Calculated properties

[r2SCAN+rVV10] HfSiO₄ in non-crystalline form, reaction Hf-O + H2 → Hf-H + H-O of one molecule with one Hf-O bond, at one 1.94 Å bond picked for a low transition state and for a low product, with the attacked Hf bonded to 7 O, and the leaving O to 2 Hf at an angle of 122° to the bond, before the molecule comes (remark: a learned potential made the glass): Bader charge on Hf at the site of attack = 2.64 e, AIM charge on the departing oxygen atom = -1.22 e
[r2SCAN+rVV10] HfO₂ in non-crystalline form, reaction Hf-O + H2 → Hf-H + H-O of one molecule with one Hf-O bond, in the transition-state structure for one 1.92 Å bond of the attacked HfO7 unit, selected for a low-energy TS, the leaving O bridging 2 Hf at an angle of 113° (remark: a learned potential made the glass; other bonds change too; the attacked bond doesn't fully break; a higher saddle may lie on the way): Bader charge on Hf at the site of attack = 2.62 e, AIM charge on the departing oxygen atom = -1.25 e, Bader charge of the molecule's attacking hydrogen = -0.45 e, Bader charge q(H) of the transferred atom = 0.44 e